[PBEsol on r2SCAN geometries] OsAl (#221), Cu solute, rich limits set by the pure elements or spontaneous vacancies, ignoring other compounds (remark: the same calculation in r2SCAN missed its lab check; this route is in doubt): equilibrium activation energy of diffusion by Os vacancies, from its most stable site (Os-rich) = 4.29 eV, equilibrium activation energy of diffusion by Al vacancies, from its most stable site (Os-rich) = 6.63 eV, equilibrium activation energy of diffusion by Os vacancies, from its most stable site (Al-rich) = 3.59 eV, equilibrium activation energy of diffusion by Al vacancies, from its most stable site (Al-rich) = 8.75 eV